[r²SCAN] MgZr6Al (No. 123), Sn_Al, 1 in 4: density of states within about 0.4 eV of the Fermi level = 0.890 states/eV per atom
[PBEsol] Ti6Si3N2 (No. 12): volume = 13.5 Å³ per atom
[HSE12s] trinickel aluminide (Ni3Al) (No. 59), (100) face, 6.1 Å film: work function = 4.86 eV
[LDA] rutile iridium oxide: density of states within about 0.4 eV of the Fermi level = 0.468 states/eV per atom
[r²SCAN+D3(BJ)] AuSnSb (F-43m): density of states within about 0.4 eV of the Fermi level = 0.346 states/eV per atom
[PBEsol] TiTa3Nb2C3 (No. 156), neutral v_C (site 1 of 3), 36-atom cell: density of states within about 0.4 eV of the Fermi level = 0.628 states/eV per atom
[PBEsol] RuPd7 (No. 225), Mn_Ru, 1 in 4 (remark: doubtful): substitution energy = -1.28 eV
[PBEsol] SrMg5In2 (No. 71): density of states within about 0.4 eV of the Fermi level = 0.392 states/eV per atom
[PBEsol] BaLaNO (No. 26), neutral v_N, 32-atom cell, from the pure elements: formation energy = 2.56 eV
[r²SCAN] silver chloride (AgCl) (No. 160): lattice constant a = 4.270 Å, lattice constant c = 40.78 Å
[r²SCAN+SOC] HfTi4C2N3 (No. 160), neutral v_Ti (site 4 of 4), 40-atom cell, from the pure elements (remark: doubtful: it includes the strain energy of another functional's geometry): formation energy = 6.20 eV
[HSE03] Cd2SnO4 (Pbam), Ge substituting for Cd, 6.25% Ge: calculated widest gap near the Fermi level = 1.141 eV, calculated gap between filled and empty levels = 1.141 eV
[r²SCAN+rVV10] BiGaO3 (010) surface (No. 26), 5.9 Å film: calculated band gap = 1.97 eV
[PBEsol+SOC] GdZnPO (No. 166): magnetic moment = 1.74 μB per atom
[LDA] GeSi11 (No. 157), neutral v_Si (site 1 of 5), 36-atom cell, Ge-rich (remark: doubtful: it includes the strain energy of another functional's geometry): formation energy = 3.72 eV
[LDA] thiodithiazyl dichloride (N2S3Cl2) (No. 4), 2D form, 1 layer (remark: doubtful): electron affinity = 4.51 eV